DFT results

## CdHg3S4 in Pc
r²SCAN results
energy of formation: -0.34 eV/atom

## CdCoF5 in Immm
GGA-PBEsol results
energy of formation: -1.89 eV/atom

## ordered Mg₀.₂Zn₀.₈S₀.₆Te₀.₄ in R3m
GGA-PBEsol results
energy of formation: -0.63 eV/atom

## delta-U₂Ti
PET-MAD-S 1.6 (machine-learned potential) results
energy of formation: -0.03 eV/atom